Calculated properties

r2SCAN run on CsRbSc4Hf6N12 [P2/m] finished: magnetic moment per atom = 0.0 Bohr magnetons per atom
r2SCAN run on Fe32Ga4Al7Si21 [R3m] finished: magnetic moment per atom = 0.0 Bohr magnetons per atom
HSE06 run on La7YGa8O24 [Pm, #6] finished: magnetic moment per atom = 0.0 Bohr magnetons per atom
r2SCAN run on SrSc8Mg23 [P4/mmm, #123] finished: magnetic moment per atom = 0.0 Bohr magnetons per atom